DFT results

Ga5Ru6Cr [Immm] / r²SCAN / product of resistivity and electron mean free path along the least favourable axis 13.9 ×10⁻¹⁶ Ω m² / spin polarization of the current -12 %